Calculated properties

Compound & System & Theory & Arsenic–gallium bond length [angstrom] & Interatomic distance of the As-Hf bond (substrate to adsorbate) [angstrom] \\
\hline
bare GaAs(110) surface & surface As atom (bonded to 3 Ga, and to Hf of the adsorbate; 0.2 Å below the adsorbate-free surface's top heavy atom; one of 2 alike) beside intact adsorbed HfCl4, surface concentration Γ = 0.74 nm⁻² & r2SCAN+rVV10 & 2.44 & 2.96 \\